First-principles data

We ran PBEsol on neutral antisite iodine on the sodium sublattice in NaICl2 (space group R-3m, #166) (supercell size: 28 atoms, reference: pure elements) and found that its ΔEf is 4.38 eV. When a neutral missing zinc atom in Ba3Zn2Sn2 (space group C2/m, #12) (supercell size: 28 atoms, reference: pure elements) is calculated with PBEsol, the ΔEf is 0.50 eV. When a neutral Rh vacancy (site 3 of 3) in WIrRh2 (space group Amm2) (32-atom cell, from the pure elements) is calculated with PBEsol, the ΔEf is 2.54 eV. We ran PBEsol on a neutral missing cadmium atom (site 1 of 3) in Cd6SSe2Te3 (space group P-4m2, #115) (supercell size: 24 atoms, reference: pure elements) (remark: doubtful: the cell, or its vacuum, may be too small for this result) and found that its ΔEf is 2.29 eV. When neutral antisite silver on the aluminum sublattice (site 2 of 2) in Ag2Al (space group P-62m, #189) (27-atom simulation cell, Al-rich chemical potentials) is calculated with HSE06 (remark: doubtful: it includes the strain energy of another functional's geometry), the ΔEf is -0.05 eV. We ran PBEsol on neutral antisite cobalt on the yttrium sublattice in YMnCo4 (space group F-43m, #216) (supercell size: 24 atoms, reference: pure elements) and found that its ΔEf is 1.79 eV. We ran SOGGA on neutral antisite hafnium on the zirconium sublattice in ordered Hf0.25Zr0.75Se2 (space group R-3m, #166) (supercell size: 24 atoms, reference: pure elements) (remark: doubtful: it includes the strain energy of another functional's geometry) and found that its ΔEf is 0.04 eV. When a neutral missing lanthanum atom in LaY3O6 (space group R3, #146) (supercell size: 70 atoms, reference: pure elements) is calculated with PBEsol, the ΔEf is 12.40 eV. When a neutral oxygen interstitial in Hg3SeTe2 (space group P3m1, #156) (supercell size: 36 atoms, reference: pure elements) is calculated with r²SCAN+D3(BJ)-ATM (remark: doubtful: it includes the strain energy of another functional's geometry), the ΔEf is -0.06 eV. We ran SevenNet-0 (machine-learned potential) on a neutral Zn-on-La antisite in La2RuZn3 (space group R-3m) (24-atom cell, from the pure elements) (remark: doubtful: it relaxed to a cell whose proportions differ from the given one's by over 8%) and found that its ΔEf is -0.11 eV. When a neutral Sc vacancy in Sc2Te3 (space group Immm) (45-atom cell, Te-rich) is calculated with HSE06 (remark: doubtful: it includes the strain energy of another functional's geometry), the ΔEf is 1.94 eV. We ran PBEsol on neutral antisite lanthanum on the gold sublattice in La3Au2Cu4 (space group C2/m, #12) (supercell size: 27 atoms, reference: pure elements) and found that its ΔEf is 2.11 eV. We ran r²SCAN on the neutral oxygen self-interstitial in Cr2TiO4 (space group Fddd, #70) (supercell size: 28 atoms, reference: pure elements) and found that its ΔEf is -2.25 eV. We ran r²SCAN+D3(BJ) on neutral antisite tantalum on the molybdenum sublattice (site 1 of 4) in TaMo4CN4 (space group P3m1, #156) (supercell size: 40 atoms, reference: pure elements) and found that its ΔEf is -2.11 eV. When a neutral Cu vacancy in ZrCu4Zn (space group F-43m) (24-atom cell, from the pure elements) is calculated with MACE-MPA-0 (machine-learned potential), the ΔEf is 0.86 eV. When a neutral missing platinum atom in Pt2Pd (space group I4/mmm, #139) (27-atom simulation cell, Pd-rich chemical potentials) is calculated with PBEsol, the ΔEf is 1.18 eV. When a neutral Ge-on-Si antisite (site 1 of 5) in Ge2Si9C (space group Cm) (48-atom cell, from the pure elements) is calculated with HSE06 (remark: doubtful: it includes the strain energy of another functional's geometry), the ΔEf is 0.23 eV. When a neutral missing antimony atom (site 2 of 6) in InGa7As2Sb6 (space group P1, #1) (supercell size: 32 atoms, reference: pure elements) is calculated with HSE06 (remark: doubtful: it includes the strain energy of another functional's geometry), the ΔEf is 3.46 eV. We ran r²SCAN+SOC on neutral antisite germanium on the rhodium sublattice in LaRh2GaGe (space group I4mm, #107) (supercell size: 25 atoms, reference: pure elements) (remark: doubtful: it includes the strain energy of another functional's geometry) and found that its ΔEf is 1.91 eV. When a neutral missing selenium atom (site 1 of 3) in SrAg2SiSSe3 (space group P1, #1) (supercell size: 32 atoms, reference: pure elements) is calculated with PBEsol, the ΔEf is 1.68 eV. We ran mBEEF on a neutral missing palladium atom (next to 2 Si) in Pd5Si (space group Cmcm, #63) (36-atom simulation cell, Pd-rich chemical potentials) (remark: doubtful: it includes the strain energy of another functional's geometry) and found that its ΔEf is 1.67 eV. When a neutral Si vacancy in SnGe2Si3N8 (space group R3m) (28-atom cell, from the pure elements) is calculated with r²SCAN, the ΔEf is 10.10 eV. When the neutral nitrogen self-interstitial in Hf2InN (space group R3m, #160) (supercell size: 28 atoms, reference: pure elements) is calculated with r²SCAN (remark: doubtful), the ΔEf is 0.08 eV. We ran LDA on a neutral Nb vacancy (site 1 of 2) in K3TaNb2O9 (space group Pm) (30-atom cell, from the pure elements) (remark: doubtful: it includes the strain energy of another functional's geometry) and found that its ΔEf is 18.04 eV.